1. tetragonal (P42/nmc) Hf0.5Zr0.5O2 with Mg on 3.12% of the cation sites and compensating vacancies on 1.56% of the O sites, clamped to the polar phase's (001) plane at -3% biaxial strain, in its own lowest orientation, one quasi-random Zr16Hf15MgO63 cell: HSE06 on r²SCAN+rVV10 geometries (remark: the same calculation in r2SCAN+rVV10 missed its lab check) energy relative to the polar orthorhombic Pca2_1 film 1.3 meV per formula unit
2. Hf0.5Zr0.5O2 with the monoclinic P21/c structure and 6.25% cationic substitution by Si, clamped to the polar phase's (111) plane at -1% biaxial strain, in its own lowest orientation, one quasi-random Hf15Zr15Si2O64 cell: HSE06 on r²SCAN+rVV10 geometries (remark: not checked against measurements; the monoclinic phase is strongly distorted) energy relative to the polar orthorhombic Pca2_1 film -33.0 meV per formula unit
3. monoclinic (P21/c) Hf0.5Zr0.5O2, clamped to the polar phase's (111) plane at 0% biaxial strain, in its own lowest orientation, one quasi-random Hf16Zr16O64 cell: GGA-PBEsol (remark: not checked against measurements; the monoclinic phase is strongly distorted) energy relative to the polar orthorhombic Pca2_1 film 36.9 meV per formula unit
4. tetragonal (P42/nmc) HfO2 with Al on 6.25% of the cation sites and compensating vacancies on 1.56% of the O sites, clamped to the polar phase's (001) plane at -3% biaxial strain, in its own lowest orientation, one quasi-random Hf30Al2O63 cell: HSE06 on r²SCAN+rVV10 geometries (remark: the same calculation in r2SCAN+rVV10 missed its lab check; the tetragonal cell is distorted, and is tetragonal only on average) energy relative to the polar orthorhombic Pca2_1 film -14.7 meV per formula unit